Computed values

formula & symmetry & functional & volume [Å3/atom] \\
\hline
C2 Cs1 Cu1 & P4/mmm & B3LYP+SOC & 30.2 \\